{"compound": "Rh-Co-Ga compound RhCo4Ga5", "space_group": "P4/mmm, no. 123", "system": "uniaxial [001] strain of -0.5%", "method": "DFT-PBEsol", "near-Fermi-level density of states (DOS, window half-width ≈ 0.2 eV) [states/eV per atom]": 0.511, "near-EF spin polarization [%]": 21.79, "largest local magnetic moment (spin contribution) [μ_B]": 0.209, "strain-induced change in total energy [meV atom⁻¹]": 0.099, "uniaxial stress σ (positive in tension) [GPa]": -0.833}